Computed values

crystal & symmetry & case & expt. & theory & remark & result \\
\hline
CdI2-type ZrTe2 & - & - & - & r2SCAN+SOC & doubtful & average DOS within approximately ±0.4 eV of the Fermi level 0.258 states/eV per atom \\
BaSr3Mg2S4Br4 & Amm2 & - & - & AM05 & - & CBM effective mass 0.52 m0 \\
1T-WSe2 & P-3m1, no. 164 & - & WSe2 (2H, P63/mmc): band gap = 1.2 eV (bulk, indirect) & optB88-vdW & - & calculated energy band gap 0.00 eV \\
NaSr2LaS4 & P2/m & neutral Na-on-La antisite, 32-atom cell & - & DFT-r2SCAN & doubtful: the moment doesn't fit the electron count, so bands are partly filled on this k-mesh & M_tot per cell 1.718 Bohr magnetons; highest spin magnetic moment among all atomic sites 0.295 Bohr magnetons \\
ordered HgSe0.6Te0.4 & Imm2, no. 44 & - & - & DFT-HSE06 & - & calculated energy band gap 0.00 eV \\
Na2CN2 & C2/m & (010) surface, 19.8 Å film & - & DFT-r2SCAN & - & ionization energy 4.58 eV \\
C14 Be2W & - & W_Be^{0} (site 2 of 2), 36-site supercell & - & SOGGA & - & average DOS within approximately ±0.4 eV of the Fermi level 0.305 states/eV per atom \\
ZrTi5C6 & C2/m, no. 12 & B_C (site 1 of 2), substitution level 1/18 & - & r2SCAN+D3(BJ) & - & energy of substitution 1.30 eV \\
SrSeO4(001) & Cmcm, no. 63 & 11.3 Å slab & - & HSEsol & doubtful: it includes the strain energy of another functional's geometry & surface energy σ 0.34 J m⁻² \\
SrZn2AlSi & I4mm, no. 107 & - & - & DFT (LDA) & - & average DOS within approximately ±0.2 eV of the Fermi level 0.234 states/eV per atom \\
Hf2ZnC & P21/m, no. 11 & Hf_i^{0}, vs. pure elements, 32 atoms/cell & - & MACE-MPA-0 (machine-learned potential) & - & E_f 2.15 eV \\
LaPtAuAl2 & P4/nmm, no. 129 & - & - & PET-OMAD-S (machine-learned potential) & - & atomic volume 19.7 Å³/atom \\
MgZr2(10-11) & C2/m, no. 12 & 5.5 Å slab & - & r2SCAN+SOC & doubtful: it includes the strain energy of another functional's geometry & surface energy σ 1.38 J m⁻² \\
ordered Zr0.25Ti0.75Zn2 & P3m1, no. 156 & V_Ti^{0} (next to 1 Ti, 12 Zn and 3 Zr), vs. pure elements, 36 atoms/cell & - & PET-OMat-S (machine-learned potential) & - & E_f 1.90 eV \\
HfTi2GeO8 & Cmmm, no. 65 & - & - & PBEsol0 & - & energy at which optical absorption first reaches 10 per micrometre 5.270 eV; reflectivity at 589 nm 13.77 %; n at 589 nm 2.180; extinction coefficient κ (λ = 589 nm) 0.000; n at 193 nm 2.236; extinction coefficient κ (λ = 193 nm) 1.500 \\
Ca3Cu4Ga4 & I-43m & - & - & MACE-MPA-0 (machine-learned potential) & - & formation energy -0.32 eV per atom \\
TaNb2SiC4 & P3m1, no. 156 & C_i^{0}, 32-site supercell & - & DFT-r2SCAN & - & average DOS within approximately ±0.4 eV of the Fermi level 0.338 states/eV per atom \\
Cu5In(10-10) & P-62m, no. 189 & 4.0 Å slab & - & DFT-PBEsol & - & work function Φ 4.41 eV \\
Sr2GeNAs(010) & P21/m, no. 11 & 7.9 Å slab & - & DFT-HSE06 & - & mean nearest-neighbour (NN) spacing 2.233 Å; extent of the slab's atomic coordinates along the surface normal 6.970 Å; closest atom–atom distance 1.747 Å \\
Mg3TiTa3N8 & R-3m, no. 166 & Ta_Mg^{0}, 30-site supercell & - & DFT (LDA) & doubtful: the average over energy may be far from the value at the Fermi level itself, and can even change the other way & average DOS within approximately ±0.4 eV of the Fermi level 0.217 states/eV per atom \\
ordered In0.6Ga0.2Al0.2Sb(100) & Imm2, no. 44 & 4.5 Å slab & - & DFT-PBEsol & - & ionization energy 4.84 eV \\
In4Ga3PAs6 & P1, no. 1 & - & - & DFT-r2SCAN & - & lattice parameter a 4.158 Å; cell parameter along the b axis 7.206 Å; unit-cell parameter c 12.52 Å \\
ZnSnAsSb & I212121, no. 24 & - & - & DFT-HSE06 & - & calculated width of the largest electronic gap close to E_F 0.335 eV; calculated energy gap between occupied and unoccupied states 0.335 eV \\
ZrCuGa(010) & Pnma, no. 62 & 6.2 Å slab & - & DFT (LDA) & - & average DOS within approximately ±0.2 eV of the Fermi level 0.927 states/eV per atom \\
CaLa2Se4 & P2/m, no. 10 & Bi_Ca, substitution level 1/4 & - & TASK & doubtful & calculated width of the largest electronic gap close to E_F 2.064 eV \\
ScTi3 & P63/mmc & Lu substituting for Sc, 1 in 6 & - & DFT-r2SCAN & - & energy of substitution 0.26 eV \\
SrCa4Au2 & - & film, in (001) orientation,, ~8 Å thick, indexed on the ordered crystal's axes & - & MS-PBEl & - & work function Φ 2.48 eV \\
Ge3SnPb4 & Cm & - & - & DFT-r2SCAN & - & atomic volume 33.4 Å³/atom \\
Y3Cu2Ga9 & C2/m & Ge substituting for Ga (6-fold site), 1 in 18 & - & DFT-PBEsol & - & energy of substitution 0.25 eV \\
GaAl6N3P4 & R3m, no. 160 & Ga_Al^{0} (site 5 of 6), 42-site supercell & - & DFT-r2SCAN & - & mean outward NN displacement Δr around the defect 0.000 Å; greatest distance moved by any host atom 0.010 Å \\
AgSbTe2(010) & C2/m, no. 12 & 8.6 Å slab & - & DFT-PBEsol & - & ionization energy 4.14 eV \\
TaNiGa(11-20) & P-6m2, no. 187 & 6.2 Å slab & - & DFT-r2SCAN & - & average DOS within approximately ±0.2 eV of the Fermi level 0.915 states/eV per atom \\